First-principles data

Compound, Space group, Theory, Remark, Result
orthorhombic Y2TiS5, "Pnma, #62", r2SCAN meta-GGA, -, gap slope with pressure -2.3 meV/GPa; computed gap slope with log volume 0.20 eV; computed least direct gap slope with log volume 0.26 eV; hydrostatic bulk modulus 89.6 GPa
LaInTeO6, P-31c, r2SCAN meta-GGA, -, gap slope with pressure 43.2 meV/GPa; computed gap slope with log volume -5.49 eV; computed least direct gap slope with log volume -5.53 eV; hydrostatic bulk modulus 127 GPa
tetragonal Sr2Pb2GdCu3O8, "P4/mmm, #123", r2SCAN meta-GGA, -, gap slope with pressure -2.1 meV/GPa; computed gap slope with log volume 0.23 eV; computed least direct gap slope with log volume -3.12 eV; log moment slope with log volume 0.06; hydrostatic bulk modulus 112 GPa
orthorhombic C4H10AuO2PSe2, "Iba2, #45", r²SCAN+rVV10, -, gap slope with pressure -213 meV/GPa; computed gap slope with log volume 2.69 eV; computed least direct gap slope with log volume 2.69 eV; hydrostatic bulk modulus 12.6 GPa
orthorhombic K2CuP2O7, "Pnma, #62", r2SCAN meta-GGA, -, gap slope with pressure 11.4 meV/GPa; computed gap slope with log volume -0.35 eV; computed least direct gap slope with log volume -0.38 eV; log moment slope with log volume 0.00; hydrostatic bulk modulus 30.4 GPa
orthorhombic TmCuB5O10, "Ibam, #72", r2SCAN meta-GGA, 4f levels left out; 4f moments left out, gap slope with pressure -9.1 meV/GPa; computed gap slope with log volume 1.00 eV; computed least direct gap slope with log volume 1.01 eV; log moment slope with log volume 0.06; hydrostatic bulk modulus 110 GPa
orthorhombic MgCd2Se3, "Imm2, #44", r²SCAN+rVV10, -, gap slope with pressure 54.7 meV/GPa; computed gap slope with log volume -2.88 eV; computed least direct gap slope with log volume -2.88 eV; hydrostatic bulk modulus 52.7 GPa
triclinic CoMn2(PO4)3, "P-1, #2", r²SCAN+U, -, gap slope with pressure -4.1 meV/GPa; computed gap slope with log volume 0.59 eV; computed least direct gap slope with log volume 1.09 eV; log moment slope with log volume 0.26; hydrostatic bulk modulus 143 GPa
monoclinic KVP2O7, "P21/c, #14", r²SCAN+U, -, gap slope with pressure 0.2 meV/GPa; computed gap slope with log volume -0.01 eV; computed least direct gap slope with log volume -0.11 eV; log moment slope with log volume 0.03; hydrostatic bulk modulus 55.1 GPa
InTiF4, C2/c, r²SCAN+U, -, gap slope with pressure 28.6 meV/GPa; computed gap slope with log volume -0.92 eV; computed least direct gap slope with log volume -0.94 eV; log moment slope with log volume -0.03; hydrostatic bulk modulus 32.3 GPa
C26H22Bi2Br6S4, P-1, r²SCAN+rVV10, -, gap slope with pressure -43.2 meV/GPa; computed gap slope with log volume 0.46 eV; computed least direct gap slope with log volume 0.86 eV; hydrostatic bulk modulus 10.7 GPa
tetragonal SrLa2S2F4, "I4/mmm, #139", r2SCAN meta-GGA, -, gap slope with pressure -14.0 meV/GPa; computed gap slope with log volume 1.28 eV; computed least direct gap slope with log volume 1.28 eV; hydrostatic bulk modulus 91.6 GPa